| Formula | Space group | Theory | Computed band gap [eV] |
|---|---|---|---|
| CrCeF5 | C2/c, monoclinic | hybrid DFT (HSE06) | 3.77 |
| AlInTl2Se4 | C2, monoclinic | r²SCAN+rVV10 | 2.03 |
| GaCdCl5 | C2/c, monoclinic | r²SCAN+rVV10 | 3.34 |
| Sn2Pb4Sb2O13 | Imm2, orthorhombic | hybrid DFT (HSE06) | 2.35 |
| PtK2TeS | Imm2, orthorhombic | hybrid DFT (HSE06) | 1.95 |
| KTl2AgF8 | Pmmm | hybrid DFT (HSE06) | 1.76 |
| ZnAg3Na3Cl8 | R-3m, rhombohedral | hybrid DFT (HSE06) | 4.24 |
| WNbTlO6 | Imma, orthorhombic | hybrid DFT (HSE06) | 4.16 |
| Bi2Ba2O5 | P21/c, monoclinic | hybrid DFT (HSE06) | 2.93 |
| ZnSr2SbAs | Cmc21, orthorhombic | hybrid DFT (HSE06) | 0.76 |
| LaRh2GeN | Cmcm | DFT (r2SCAN) | 0.00 |
| SnMn3Li4O8 | C2/m, monoclinic | hybrid DFT (HSE06) | 2.10 |
| ordered RhIn0.25Ga0.75 | I4/mmm, tetragonal | DFT (r2SCAN) | 0.00 |
| Ir3Co | Pmmn, orthorhombic | hybrid DFT (HSE06) | 0.00 |
| KPt2Te3 | R-3m | hybrid DFT (HSE06) | 0.86 |
| HfSbTe | Immm, orthorhombic | r²SCAN+rVV10 | 0.00 |
| Ba2CuO2I | P21/m | hybrid DFT (HSE06) | 3.89 |
| In3PdMg3Ge2 | P-62m, hexagonal | DFT (r2SCAN) | 0.00 |
| Pb4RhSb3O13 | R3m | hybrid DFT (HSE06) | 1.38 |
| Mg5TeSe4 | I-4m2 | hybrid DFT (HSE06) | 2.81 |
| Bi2VY6 | P-62m, hexagonal | r²SCAN+rVV10 | 0.00 |
| C16H20FeLiN | P-1 | hybrid DFT (HSE06) | 4.72 |
| UCuTlSe4 | P21/m, monoclinic | r²SCAN+rVV10 | 0.00 |
| ScY3Ca3S8 | R-3m, rhombohedral | DFT (r2SCAN) | 0.00 |